compound  symmetry  case  theory  remark  result
wurtzite GaN with Sr on 12.5% of the cation sites and Hf on 12.5% of the cation sites  -  stress-free, one quasi-random Ga36Sr6Hf6N48 cell, single domain  r²SCAN+rVV10  -  clamped-ion piezoelectric stress constant e33 -0.82 C/m2; e33 − e33^(0), with e33^(0) the clamped-ion term 1.77 C/m2; frozen-ion elastic constant C33 373 GPa
beta-Ga2O3  C2/m  C on O's site next to C on O's site, in its lowest form at each charge  HSE06  the supercell may bias an open shell's anisotropy; its two charges lie on unlike sites or axes; a charge isn't stable at this strain; not checked against measurements  defect level E(+1/-1) − Ev, (001) biaxial strain of +2% 2.636 eV
cubic AlSb  F4̄3m  Mg_Al at the (111) intrinsic stacking fault, charge state -1, relative to its bulk site on the lower-energy side of the polar fault  r²SCAN (VASP)  not checked against measurements; uncertain by about 0.005 eV from the potential step across the fault  E_site at d = 0.5 Å from the fault center (cation-face side, hexagonal layer) -0.024 eV; site energy at 3.1 Å from the fault center toward the anion face (hexagonal stacking) -0.017 eV; site energy at 4.0 Å from the fault center toward the cation face (cubic stacking) -0.004 eV; site energy at 11.2 Å from the fault center toward the cation face (cubic stacking) 0.006 eV
isolated system of one neutral oxygen atom and one neutral tungsten atom  -  lowest electronic state found, relative to the separated-atom limit  scalar-relativistic CCSD(T)  not checked against measurements  interaction energy at a separation of 0.2 Å 9266.5 eV; interaction energy at a separation of 0.3 Å 3680.2 eV; interaction energy at a separation of 0.35 Å 2451.8 eV; interaction energy at a separation of 0.4 Å 1682.8 eV; interaction energy at a separation of 0.45 Å 1191.2 eV; interaction energy at a separation of 0.5 Å 863.5 eV